Simulation summary

When Re2SSeTe2 in P-1, #2 is calculated with MACE-MPA-0+D3(BJ) (machine-learned potential) (remark: without LO-TO splitting), the maximum zone-center phonon frequency (no LO-TO splitting) is 385 cm-1. When CdAuCs2O in P21/m, #11 is calculated with SevenNet-0 (machine-learned potential) (remark: doubtful: it relaxed to a cell whose proportions differ from the given one's by over 8%; without LO-TO splitting), the maximum zone-center phonon frequency (no LO-TO splitting) is 363 cm-1. When RuTa11 in Immm, #71 is calculated with SevenNet-0 (machine-learned potential) (remark: without LO-TO splitting), the maximum zone-center phonon frequency (no LO-TO splitting) is 121 cm-1. We ran MACE-MPA-0 (machine-learned potential) on AlNiPtCo in R3m, #160 (remark: without LO-TO splitting) and found that its maximum zone-center phonon frequency (no LO-TO splitting) is 331 cm-1.